DFT results

Formula & Symmetry & System & Theory & Electron mobility along the highest-mobility axis (full matrix elements) [cm² V⁻¹ s⁻¹] & Electron weighted mobility μ$_{w}$ (mobility × DOS mass^(3/2)) [cm² V⁻¹ s⁻¹] & τ$_{m}$ (electrons) [fs] & Magnitude of the Seebeck coefficient at an electron concentration of 10¹⁸ cm⁻³ in that model [μV K⁻¹] & Share of electron resistivity from LA and TA phonon scattering (nearest 5%) [%] & Electron density-of-states effective mass (HSE06) [m0] \\
\hline
ordered W$_{0.5}$Mo$_{0.5}$Se$_{2}$ & Pm & carriers: electrons & PBEsol, with HSE06's band energies & 980 & 770 & 220 & 430 & 35 & 0.96 \\